Simulation summary

When PbAs2S4 (Pnma) is calculated with DFT-PBE, the CBM effective mass is 0.27 m_0.

We ran DFT-r2SCAN on Na<sub>2</sub>La<sub>2</sub>Sn<sub>3</sub>O<sub>10</sub> (I4/mmm, No. 139) and found that its CBM effective mass is 0.31 m_0.